{"compound": "BaAu2Ga2", "space_group": "I4/mmm", "method": "PBEsol", "formation energy from the elements [eV per atom]": -0.58}
{"compound": "PbBi2S4", "space_group": "R-3m", "system": "2D sheet, 1 layer", "method": "PET-OMAD-S (machine-learned potential)", "remark": "doubtful: it includes the strain energy of another functional's geometry", "formation energy from the elements [eV per atom]": -0.43}
{"compound": "SrPtAuSn2", "space_group": "P4/nmm", "method": "BLYP", "remark": "doubtful: it includes the strain energy of another functional's geometry", "formation energy from the elements [eV per atom]": -0.60}
{"compound": "In7AlP4As4", "space_group": "Pm", "method": "LDA", "remark": "doubtful: it includes the strain energy of another functional's geometry", "formation energy from the elements [eV per atom]": -0.23}